With r2SCAN, we obtain for Cl at the Σ11(332)[11̄0] STGB in bcc Mo (1.07 solute atoms per nm²) (remark: this method missed its lab check) a lowest segregation energy E_seg,min with respect to the most stable solute site in bulk Mo (negative if bound) of -1.83 eV.